{"compound": "Pb₂CaNP", "space_group": "P4/mmm", "system": "using the Pb₂CaNAs cell parameters", "method": "BEEF-vdW", "N(E) within ~0.2 eV of EF [states/eV per atom]": 0.371}
{"compound": "Zr3VO", "space_group": "Cmcm", "system": "spins ferromagnetic", "method": "r2SCAN", "calculated band gap Eg [eV]": 0.0}
{"compound": "YPd₅Al₂", "space_group": "I4/mmm", "method": "RPA@r²SCAN", "E_form [eV/atom]": -1.0}
{"compound": "Ba₃SiO", "space_group": "Pm3̄m", "method": "PBEsol", "Hill-averaged shear modulus GH [GPa]": 27.95, "isotropic Young's modulus in the Voigt–Reuss–Hill (VRH) scheme [GPa]": 68.95, "stiffness matrix element C11 [GPa]": 88.39, "stiffness matrix element C12 [GPa]": 20.44, "stiffness matrix element C44 [GPa]": 24.53, "Poisson's ratio (Hill)": 0.233}
{"compound": "monoclinic benzene (C₆H₆)", "space_group": "P2₁/c", "system": "pressure: 4 GPa", "method": "rVV10", "calculated Eg^dir [eV]": 3.898}
{"compound": "PdGeS₂Te", "space_group": "C2/m", "method": "revM11", "calculated band gap Eg [eV]": 6.1}
{"compound": "CrPt7", "space_group": "I4/mmm", "system": "+3% uniaxial strain along [001], other dimensions held", "method": "r2SCAN", "N(E) within ~0.2 eV of EF [states/eV per atom]": 1.381, "DOS spin polarization near EF [%]": 34.46, "maximum site-projected spin moment [μB]": 3.212, "stress along the uniaxial loading direction (positive for tension) [GPa]": 9.044}
{"compound": "Zr₂TiMoS₈", "space_group": "P3̄m1", "method": "HSE06+D3(BJ)", "calculated band gap Eg [eV]": 0.0}
{"compound": "NiAg₆Al", "space_group": "P4/mmm", "method": "PBEsol", "volume [Å³/atom]": 16}
{"compound": "Ru4CoPtAl6", "space_group": "P4/mmm", "method": "r2SCAN", "E_form [eV/atom]": -0.8}
{"compound": "L12 TaIr3", "space_group": "Pm-3m", "method": "PBEsol", "E_form [eV/atom]": -0.7}
{"compound": "BaCo₂Si", "space_group": "Pmmn", "method": "PBEsol", "magnetic moment per atom [Bohr magnetons per atom]": 0.4}
{"compound": "YCu2Sn2", "space_group": "P4/nmm", "method": "MACE-MPA-0 (machine-learned potential)", "volume [Å³/atom]": 21}
{"compound": "Zr2N2BrI", "space_group": "Pmm2", "method": "PET-OMAD-S+D3(BJ) (machine-learned potential)", "E_form [eV/atom]": -1.8}
{"compound": "Cd6S2SeTe3", "space_group": "Cm", "system": "+1% biaxial strain in the (001) plane", "method": "MS2", "CBM effective mass [m_e]": 0.09}
{"compound": "CdSn₃Se₄", "space_group": "R3̄m", "method": "MACE-MPA-0 (machine-learned potential)", "volume [Å³/atom]": 27}
{"compound": "Nb₃TiN₃", "space_group": "Immm", "method": "SevenNet-l3i5 (machine-learned potential)", "bulk modulus B0 [GPa]": 255}
{"compound": "BaHfSb2O8", "space_group": "C2/m", "system": "-1.5% biaxial strain in the (001) plane", "method": "HSE06", "calculated band gap Eg [eV]": 4.4}
{"compound": "CoRu₈", "space_group": "I4/mmm", "method": "MACE-MPA-0 (machine-learned potential)", "volume [Å³/atom]": 14}
{"compound": "ZnGeP₂", "space_group": "Pmm2", "method": "sX-LDA", "calculated band gap Eg [eV]": 0.6, "expt.": "ZnGeP2 (I-42d): band gap 2.2 eV"}
{"compound": "Fe₅Si₂Ge", "space_group": "I4/mmm", "method": "rMS-RPBEl", "N(E) within ~0.2 eV of EF [states/eV per atom]": 0.384, "DOS spin polarization near EF [%]": 96.63, "maximum site-projected spin moment [μB]": 2.675}
{"compound": "ScHTeSe", "space_group": "Cmc2₁", "method": "r²SCAN+D3(BJ)", "volume [Å³/atom]": 24}
{"compound": "ScNi₄As₂", "space_group": "P4₂/mnm", "method": "MACE-MPA-0 (machine-learned potential)", "E_form [eV/atom]": -0.6}
{"compound": "Rb₃KCu₂Sb₂", "space_group": "Pm", "system": "uniaxial strain ∥ [100]: -3.6%", "method": "PET-OMAD-S (machine-learned potential)", "total energy per atom referenced to zero strain [meV/atom]": 1.499, "stress along the uniaxial loading direction (positive for tension) [GPa]": -0.360}
{"compound": "In2Ga2BAs5", "space_group": "Cm", "system": "+1% uniaxial strain along [100]", "method": "HSE06", "volume [Å³/atom]": 23}
{"compound": "Pt₅Mn", "space_group": "P4/mmm", "method": "OFR2", "remark": "not the ground state", "magnetic moment per atom [Bohr magnetons per atom]": 0.6}
{"compound": "ZnP₂", "space_group": "R3m", "system": "using the HgP₂ cell parameters", "method": "LDA", "remark": "doubtful: the gap is so narrow that the bands may be crossed or inverted", "calculated band gap Eg [eV]": 0.1, "expt.": "unstrained ZnP2 (β): band gap 1.6 eV (single crystal, direct, forbidden transition, E perpendicular to c, optical absorption)"}
{"compound": "Rh5Pt", "space_group": "Cmmm", "method": "SevenNet-0 (machine-learned potential)", "remark": "without LO-TO splitting", "highest phonon wavenumber at q = 0 (without LO–TO splitting) [cm-1]": 205}
{"compound": "CdCr₂VO₆", "space_group": "R3", "method": "r2SCAN", "E_form [eV/atom]": -2.2}
{"compound": "RuCuC₅N₆O", "space_group": "I4mm", "method": "PBEsol", "remark": "doubtful", "CBM effective mass [m_e]": 1.99}
{"compound": "Ga₂Al₂NAs₃", "space_group": "P3m1", "method": "MACE-MPA-0 (machine-learned potential)", "E_form [eV/atom]": -0.4}
{"compound": "In₂Cu₃SnSb₃", "space_group": "Cm", "system": "uniaxial strain ∥ [010]: +1.5%", "method": "PBEsol", "remark": "doubtful", "N(E) within ~0.2 eV of EF [states/eV per atom]": 0.446, "total energy per atom referenced to zero strain [meV/atom]": 0.445}